{"formula": "lanthanum niobium oxide La3Nb8O24", "sg": "C2/m, no. 12", "xc": "DFT (r2SCAN)", "ρ_calc [g cm⁻³]": 5.22, "formation energy with respect to competing phases [meV per atom]": 12, "energy of cohesion [eV per atom]": 6.90, "D(EF) [per eV per atom]": 0.08}
{"formula": "tantalum molybdenum selenide TaMoSe4", "sg": "P-6m2, no. 187", "xc": "rev-vdW-DF2", "ρ_calc [g cm⁻³]": 7.76, "formation energy with respect to competing phases [meV per atom]": 19, "D(EF) [per eV per atom]": 0.47}